First-principles data

the reaction CH2NH* → CH2N* + H* on Al/Rh-terminated RhAl(110)
functional: harmonic transition-state theory on rev-vdW-DF2
remark: this method missed its lab check on barriers
log10 of the rate constant of the forward reaction in s⁻¹ at 200 °C: 6.2
log10 of the rate constant of the forward reaction in s⁻¹ at 300 °C: 7.5
log10 of the rate constant of the forward reaction in s⁻¹ at 400 °C: 8.4
log10 of the reverse rate coefficient in s⁻¹ per surface site at 300 °C, for unit coverages of the reacting species: 2.8
base-10 logarithm of the reactive sticking coefficient at 300 °C: 0.0

the reaction CH3CH* + O* → CH3C* + OH* on Cu(111)
functional: harmonic transition-state theory on rev-vdW-DF2
remark: this method missed its lab check on barriers
log10(kf/s⁻¹) at 200 °C, per site at unit coverages: 4.7
log10(kf/s⁻¹) at 300 °C, per site at unit coverages: 6.2
log10(kf/s⁻¹) at 400 °C, per site at unit coverages: 7.3
log10 of the reverse rate coefficient in s⁻¹ per surface site at 300 °C, for unit coverages of the reacting species: 2.4

SiCl₃F* → SiCl₂F* + Cl* on the Mo/Si-terminated (110) surface of tetragonal MoSi₂
functional: harmonic transition-state theory on RPBE//rev-vdW-DF2
remark: the saddle has no imaginary mode on a rigid slab; the barrier may be too low, as DFT didn't follow the whole path
log10 of the rate constant of the forward reaction in s⁻¹ at 200 °C: 8.5
log10 of the rate constant of the forward reaction in s⁻¹ at 300 °C: 9.2
log10 of the rate constant of the forward reaction in s⁻¹ at 400 °C: 9.7
log10 of the reverse rate coefficient in s⁻¹ per surface site at 300 °C, for unit coverages of the reacting species: 5.3
base-10 logarithm of the reactive sticking coefficient at 300 °C: -4.4

elementary step NH₂* → NH* + H* on NH-precovered Ir(111) (7.8 NH/nm²), simulation cell of 1.03 nm² in the surface plane
functional: harmonic transition-state theory on rev-vdW-DF2
remark: this method missed its lab check on clean surfaces' barriers; the barrier may be far too high, as the path may not begin at the reactant's lowest pose; the layer rearranges into a higher form than its reference, and a lower one may exist; the barrier may be too low, as DFT didn't follow the whole path
log10 of the rate constant of the forward reaction in s⁻¹ at 200 °C: -3.9
log10 of the rate constant of the forward reaction in s⁻¹ at 300 °C: -1.0
log10 of the rate constant of the forward reaction in s⁻¹ at 400 °C: 1.0
log10 of the reverse rate coefficient in s⁻¹ per surface site at 300 °C, for unit coverages of the reacting species: 2.4

reaction Ru(cyclo[C(C(CH3)2)CHCHC(CH3)CHCH])(chd)* → Ru(chd)* + cyclo[C(C(CH3)2)CHCHC(CH3)CHCH]* on Ru(10-11), chd: 1,3-cyclohexadiene
functional: harmonic transition-state theory on r²SCAN+rVV10//rev-vdW-DF2
remark: the same calculation in rev-vdW-DF2 missed its lab check on barriers; close to its periodic image, so may depend on the cell's size
log10 of the rate constant of the forward reaction in s⁻¹ at 200 °C: 3.4
log10 of the rate constant of the forward reaction in s⁻¹ at 300 °C: 5.2
log10 of the rate constant of the forward reaction in s⁻¹ at 400 °C: 6.5
log10 of the reverse rate coefficient in s⁻¹ per surface site at 300 °C, for unit coverages of the reacting species: -2.3

RhCl(CO)₂* + Al* → Rh(CO)₂* + AlCl* on Rh(211)
functional: harmonic transition-state theory on rev-vdW-DF2
remark: this method missed its lab check on barriers; a lower path, on which other bonds change too, may exist
log10(kf/s⁻¹) at 200 °C, per site at unit coverages: 9.8
log10(kf/s⁻¹) at 300 °C, per site at unit coverages: 10.4
log10(kf/s⁻¹) at 400 °C, per site at unit coverages: 10.7
log10 of the reverse rate coefficient in s⁻¹ per surface site at 300 °C, for unit coverages of the reacting species: 6.3

cyclo[CCHCHCHCHCH]* → cyclo[CCCHCHCHCH]* + H* on Ru/Si-terminated CsCl-type RuSi(110)
functional: harmonic transition-state theory on rev-vdW-DF2
remark: this method missed its lab check on barriers
log10 of the rate constant of the forward reaction in s⁻¹ at 200 °C: 4.7
log10 of the rate constant of the forward reaction in s⁻¹ at 300 °C: 6.3
log10 of the rate constant of the forward reaction in s⁻¹ at 400 °C: 7.4
log10 of the reverse rate coefficient in s⁻¹ per surface site at 300 °C, for unit coverages of the reacting species: 9.3

elementary step TiF₃* + * → TiF₂* + F* on C54-TiSi₂(111) with Si termination
functional: harmonic transition-state theory on r²SCAN+rVV10//rev-vdW-DF2
remark: the same calculation in rev-vdW-DF2 missed its lab check on barriers; the saddle has no imaginary mode on a rigid slab
log10 of the rate constant of the forward reaction in s⁻¹ at 200 °C: 6.0
log10 of the rate constant of the forward reaction in s⁻¹ at 300 °C: 7.1
log10 of the rate constant of the forward reaction in s⁻¹ at 400 °C: 7.9
log10 of the reverse rate coefficient in s⁻¹ per surface site at 300 °C, for unit coverages of the reacting species: 10.0

the reaction SiH3N(CH3)2* → SiH2N(CH3)2* + H* on W(110)
functional: harmonic transition-state theory on r²SCAN+rVV10//rev-vdW-DF2
remark: the same calculation in rev-vdW-DF2 missed its lab check on barriers; it probably has a faster way to split
log10 of the rate constant of the forward reaction in s⁻¹ at 200 °C: 12.6
log10 of the rate constant of the forward reaction in s⁻¹ at 300 °C: 12.7
log10 of the rate constant of the forward reaction in s⁻¹ at 400 °C: 12.8
log10 of the reverse rate coefficient in s⁻¹ per surface site at 300 °C, for unit coverages of the reacting species: 9.7
base-10 logarithm of the reactive sticking coefficient at 300 °C: 0.0

elementary step Mo(NH₂)F₆* + H* → Mo(NH₂)F₅* + HF* on β-Mo₂N(001) with mixed Mo/N termination
functional: harmonic transition-state theory on r²SCAN+rVV10//rev-vdW-DF2
remark: the same calculation in rev-vdW-DF2 missed its lab check on barriers; may include the slab's own magnetism; only an estimate, as no saddle converged
log10(kf/s⁻¹) at 200 °C, per site at unit coverages: -6.9
log10(kf/s⁻¹) at 300 °C, per site at unit coverages: -3.4
log10(kf/s⁻¹) at 400 °C, per site at unit coverages: -1.0
log10 of the reverse rate coefficient in s⁻¹ per surface site at 300 °C, for unit coverages of the reacting species: -0.1

CCHCHCHCCC* → CCHCHCHC* + C2* on Al/Ni-terminated NiAl(110)
functional: harmonic transition-state theory on rev-vdW-DF2
remark: this method missed its lab check on barriers
log10 of the rate constant of the forward reaction in s⁻¹ at 200 °C: 2.8
log10 of the rate constant of the forward reaction in s⁻¹ at 300 °C: 4.6
log10 of the rate constant of the forward reaction in s⁻¹ at 400 °C: 5.9
log10 of the reverse rate coefficient in s⁻¹ per surface site at 300 °C, for unit coverages of the reacting species: 3.2

splitting of chemisorbed CHOH into adsorbed COH and a hydrogen adatom on Si-terminated WSi₂(112) with the tetragonal structure
functional: harmonic transition-state theory on optB88-vdW//rev-vdW-DF2
remark: the same calculation in rev-vdW-DF2 missed its lab check on barriers; the surface itself rearranges
log10 of the rate constant of the forward reaction in s⁻¹ at 200 °C: 2.4
log10 of the rate constant of the forward reaction in s⁻¹ at 300 °C: 4.3
log10 of the rate constant of the forward reaction in s⁻¹ at 400 °C: 5.7

reaction CH₂CHCHNC* → CH₂CHCH* + CN* on Ni-terminated δ-Ni₂Si(100) (axes b < a < c)
functional: harmonic transition-state theory on r²SCAN+rVV10//rev-vdW-DF2
remark: the same calculation in rev-vdW-DF2 missed its lab check on barriers
log10 of the rate constant of the forward reaction in s⁻¹ at 200 °C: 3.1
log10 of the rate constant of the forward reaction in s⁻¹ at 300 °C: 4.8
log10 of the rate constant of the forward reaction in s⁻¹ at 400 °C: 6.0
log10 of the reverse rate coefficient in s⁻¹ per surface site at 300 °C, for unit coverages of the reacting species: 2.3

surface reaction SiF₄_ads → SiF₃_ads + F_ads on NiSi(010) terminated by both Ni and Si atoms (axis convention b < a < c)
functional: harmonic transition-state theory on rev-vdW-DF2
remark: this method missed its lab check on barriers
log10 of the rate constant of the forward reaction in s⁻¹ at 200 °C: 4.7
log10 of the rate constant of the forward reaction in s⁻¹ at 300 °C: 6.0
log10 of the rate constant of the forward reaction in s⁻¹ at 400 °C: 6.9
log10 of the reverse rate coefficient in s⁻¹ per surface site at 300 °C, for unit coverages of the reacting species: -0.3
base-10 logarithm of the reactive sticking coefficient at 300 °C: -7.4

the reaction cyclo[C(CH2CH3)CH2CH2CH2CH2CH2]* → cyclo[C(CH2CH3)CH2CH2CH2CH2CH]* + H* on Mo(321)
functional: harmonic transition-state theory on RPBE//rev-vdW-DF2
log10 of the rate constant of the forward reaction in s⁻¹ at 200 °C: 10.3
log10 of the rate constant of the forward reaction in s⁻¹ at 300 °C: 10.8
log10 of the rate constant of the forward reaction in s⁻¹ at 400 °C: 11.2
log10 of the reverse rate coefficient in s⁻¹ per surface site at 300 °C, for unit coverages of the reacting species: 4.8

RhCl₃* + H* → RhCl₂* + HCl* on Si-terminated RhSi(011) (MnP-type, b < a < c)
functional: harmonic transition-state theory on r²SCAN+rVV10//rev-vdW-DF2
remark: the same calculation in rev-vdW-DF2 missed its lab check on barriers; the saddle is only one stage's, and another may be higher; DFT didn't follow the whole path
log10(kf/s⁻¹) at 200 °C, per site at unit coverages: 4.8
log10(kf/s⁻¹) at 300 °C, per site at unit coverages: 6.4
log10(kf/s⁻¹) at 400 °C, per site at unit coverages: 7.4
log10 of the reverse rate coefficient in s⁻¹ per surface site at 300 °C, for unit coverages of the reacting species: 10.0

CH₂CHC* → CH₂* + CHC* on Co/Si-terminated CoSi(100)
functional: harmonic transition-state theory on optB88-vdW//rev-vdW-DF2
remark: the same calculation in rev-vdW-DF2 missed its lab check on barriers
log10 of the rate constant of the forward reaction in s⁻¹ at 200 °C: -2.4
log10 of the rate constant of the forward reaction in s⁻¹ at 300 °C: 0.3
log10 of the rate constant of the forward reaction in s⁻¹ at 400 °C: 2.2
log10 of the reverse rate coefficient in s⁻¹ per surface site at 300 °C, for unit coverages of the reacting species: 6.0

elementary step Al(CH₃)F₂* + * → Al(CH₃)F* + F* on Al₃Ti(110) with Al termination
functional: harmonic transition-state theory on optB88-vdW//rev-vdW-DF2
remark: the same calculation in rev-vdW-DF2 missed its lab check on barriers
log10 of the rate constant of the forward reaction in s⁻¹ at 200 °C: 6.7
log10 of the rate constant of the forward reaction in s⁻¹ at 300 °C: 7.8
log10 of the rate constant of the forward reaction in s⁻¹ at 400 °C: 8.6
log10 of the reverse rate coefficient in s⁻¹ per surface site at 300 °C, for unit coverages of the reacting species: 11.7
base-10 logarithm of the reactive sticking coefficient at 300 °C: 0.0

elementary step CH₃CNCH₃* + * → CH₃NCCH₂* + H* on RuAl(100) with Al termination
functional: harmonic transition-state theory on r²SCAN+rVV10//rev-vdW-DF2
remark: the same calculation in rev-vdW-DF2 missed its lab check on barriers
log10 of the rate constant of the forward reaction in s⁻¹ at 200 °C: -3.1
log10 of the rate constant of the forward reaction in s⁻¹ at 300 °C: -0.4
log10 of the rate constant of the forward reaction in s⁻¹ at 400 °C: 1.5
log10 of the reverse rate coefficient in s⁻¹ per surface site at 300 °C, for unit coverages of the reacting species: 3.1

the reaction Ir(EtCp)* + H* → Ir* + EtCpH* on Al/Ir-terminated IrAl(110), EtCpH: 1-ethylcyclopentadiene
functional: harmonic transition-state theory on RPBE//rev-vdW-DF2
remark: a much lower path may exist; DFT didn't follow the whole path
log10(kf/s⁻¹) at 200 °C, per site at unit coverages: -14.2
log10(kf/s⁻¹) at 300 °C, per site at unit coverages: -9.7
log10(kf/s⁻¹) at 400 °C, per site at unit coverages: -6.5
log10 of the reverse rate coefficient in s⁻¹ per surface site at 300 °C, for unit coverages of the reacting species: 5.1

surface reaction CHCCCH(ad) → 2 CHC(ad) on the Si-terminated (011) face of IrSi (lattice constants b < a < c)
functional: harmonic transition-state theory on optB88-vdW//rev-vdW-DF2
remark: the same calculation in rev-vdW-DF2 missed its lab check on barriers; the barrier may be too low, as DFT didn't follow the whole path
log10 of the rate constant of the forward reaction in s⁻¹ at 200 °C: -4.3
log10 of the rate constant of the forward reaction in s⁻¹ at 300 °C: -1.1
log10 of the rate constant of the forward reaction in s⁻¹ at 400 °C: 1.1
log10 of the reverse rate coefficient in s⁻¹ per surface site at 300 °C, for unit coverages of the reacting species: 5.4
base-10 logarithm of the reactive sticking coefficient at 300 °C: 0.0

elementary step MoOCl₄* + * → MoOCl₃* + Cl* on Mo₃Si(110) with Si termination
functional: harmonic transition-state theory on RPBE//rev-vdW-DF2
log10 of the rate constant of the forward reaction in s⁻¹ at 200 °C: 12.5
log10 of the rate constant of the forward reaction in s⁻¹ at 300 °C: 12.5
log10 of the rate constant of the forward reaction in s⁻¹ at 400 °C: 12.5
log10 of the reverse rate coefficient in s⁻¹ per surface site at 300 °C, for unit coverages of the reacting species: 10.6
base-10 logarithm of the reactive sticking coefficient at 300 °C: 0.0

Ti(CH₃CH(CH₂)CH₃)Cl₃* → TiCl₃* + CH₃CH(CH₂)CH₃* on the Al-terminated γ-TiAl(110) surface
functional: harmonic transition-state theory on RPBE//rev-vdW-DF2
log10 of the rate constant of the forward reaction in s⁻¹ at 200 °C: 8.1
log10 of the rate constant of the forward reaction in s⁻¹ at 300 °C: 9.1
log10 of the rate constant of the forward reaction in s⁻¹ at 400 °C: 9.8

the reaction SiCl3F* → SiCl3* + F* on Si-terminated NiSi2(111)
functional: harmonic transition-state theory on r²SCAN+rVV10//rev-vdW-DF2
remark: the same calculation in rev-vdW-DF2 missed its lab check on barriers; only an estimate, as no saddle converged
log10 of the rate constant of the forward reaction in s⁻¹ at 200 °C: 2.7
log10 of the rate constant of the forward reaction in s⁻¹ at 300 °C: 4.4
log10 of the rate constant of the forward reaction in s⁻¹ at 400 °C: 5.5
log10 of the reverse rate coefficient in s⁻¹ per surface site at 300 °C, for unit coverages of the reacting species: -3.4
base-10 logarithm of the reactive sticking coefficient at 300 °C: -8.5